r2SCAN meta-GGA run on amorphous In2O3, In atom (bonded to 6 O; 3.88 Å from the defect) at an O vacancy holding one H (charge -1; as H on metal; the missing O was bonded to 3 In; nearest metals In at 1.4 Å, In at 1.9 Å, In at 2.3 Å, In at 3.1 Å and In at 3.8 Å) (remark: such values missed their lab check, which had only other elements; a learned potential made the glass; metals trap two of the electrons, and in HSE06 such forms are almost never as stable as charge +1; the sign means little, as η is near 1) finished: ¹¹⁵In nuclear quadrupole coupling constant (C_Q) = -153 MHz, η (EFG) = 1
r2SCAN meta-GGA run on amorphous oxide with a metal composition of In:Ga:Zn = 2:2:1, In atom (bonded to 5 O; 3.98 Å from the defect) at interstitial H (charge -1; as H on metal; nearest metals Ga at 1.6 Å, In at 2.7 Å, Zn at 2.8 Å, In at 3.1 Å and Ga at 3.5 Å) (remark: such values missed their lab check, which had only other elements; a learned potential made the glass; usually not the lowest form at this charge; includes a lasting rearrangement of the glass; the sign means little, as η is near 1) finished: ¹¹⁵In nuclear quadrupole coupling constant (C_Q) = -152 MHz, η (EFG) = 0.96
r2SCAN meta-GGA run on amorphous phase of InGaZnO4 (3 K/ps quench), In atom (bonded to 5 O; 3.03 Å from the defect) at interstitial H (charge +1; as a hydroxyl; nearest metals Ga at 2.3 Å, Ga at 2.7 Å, In at 2.8 Å, Zn at 2.9 Å and In at 3.0 Å) (remark: such values missed their lab check, which had only other elements; a learned potential made the glass; includes a lasting rearrangement of the glass) finished: ¹¹⁵In nuclear quadrupole coupling constant (C_Q) = 130 MHz, η (EFG) = 0.75
r2SCAN meta-GGA run on amorphous oxide with a metal composition of In:Ga:Zn = 4:2:3, In atom (bonded to 5 O; 3.22 Å from the defect) at interstitial H (charge -1; as a hydroxyl; nearest metals In at 2.6 Å, In at 2.7 Å, In at 3.0 Å, Zn at 3.0 Å and In at 3.2 Å) (remark: such values missed their lab check, which had only other elements; a learned potential made the glass; metals trap two of the electrons, and in HSE06 such forms are almost never as stable as charge +1) finished: ¹¹⁵In nuclear quadrupole coupling constant (C_Q) = -169 MHz, η (EFG) = 0.69